DFT results

- bare wurtzite ZnO(10-10) surface, surface O atom (bonded to Zn, and to N of the adsorbate; 0.3 Å above the adsorbate-free surface's top heavy atom) beside reacted NF3 (split into FN (on O) and 2 × F (on Zn)), coverage 0.75 per nm²: r²SCAN+rVV10 (remark: other products may be lower) O–Zn bond length 2.28 Å, oxygen–nitrogen bond distance to the adsorbate 1.18 Å